DFT results

1. Sc5C3N (#186): PET-OMat-S (machine-learned potential) B0 118 GPa